{"compound": "Hf1 S1 Se1", "space_group": "P3m1", "system": "Bi_Se, x_Bi = 11.1%", "method": "WC", "calculated energy separation between the highest filled and lowest empty states [eV]": 0.000}